* Mg2Zn4S3Se3 (Pm), neutral Se vacancy (site 2 of 3), 24-atom cell: EV93 calculated maximum gap around the Fermi energy 1.883 eV, calculated electronic gap between occupied and empty levels 1.883 eV
* NiCuSn2 (P-3m1, #164), aluminum-on-tin substitution, 1 of 18 replaced: BEEF-vdW density of states within about 0.4 eV of the Fermi energy 0.403 states/eV per atom
* TaNb2WSe8 (Pmm2, #25), neutral tungsten-on-tantalum antisite defect, pure-element reservoirs, 48-atom supercell: r²SCAN+D3(BJ) formation energy E_f 0.81 eV
* La2Ag4ZnAl3 (C222, #21), neutral missing aluminum atom (5-fold site), pure-element reservoirs, 30-atom supercell: PET-MAD-S 1.6 (machine-learned potential) formation energy E_f 1.26 eV
* TiTaAl2C4 (C2/m, #12), (010)-oriented surface, t_film = 6.2 Å: PBEsol density of states within about 0.2 eV of the Fermi energy 0.194 states/eV per atom
* BaCu2Si (P63/mmc), (10-10) surface, 10.7 Å film: r²SCAN+SOC density of states within about 0.2 eV of the Fermi energy 0.330 states/eV per atom
* ScInO (R-3m, #166): r2SCAN cell volume per atom 17.6 Å^3/atom
* inverse Heusler Mn2CoGe (F-43m), neutral Mn-on-Ge antisite, 32-atom cell, from the pure elements: PBEsol (remark: doubtful) formation energy E_f 0.80 eV